Computed values

Q: What does r²SCAN+rVV10 give for MoO<sub>6</sub>Sc<sub>2</sub> (P321)?
A: The density-of-states mass of the electrons is 1.88 mₑ, the density-of-states mass of the holes is 10.50 mₑ, the electrons' least distance to the next band, among the states near their edge is 0.30 eV, the electron mass in the lightest direction is 1.46 mₑ, the electron mass in the heaviest direction is 2.40 mₑ and the distance from the electrons' edge to the other spin's is 0.00 eV.

Task: estimate the DFT-r2SCAN result for BaMg<sub>2</sub>O<sub>3</sub> (Immm).
Answer: density-of-states mass of the electrons 0.60 mₑ, density-of-states mass of the holes 1.30 mₑ, electrons' least distance to the next band, among the states near their edge 2.13 eV, electron mass in the lightest direction 0.37 mₑ, electron mass in the heaviest direction 0.95 mₑ and distance from the electrons' edge to the other spin's 0.00 eV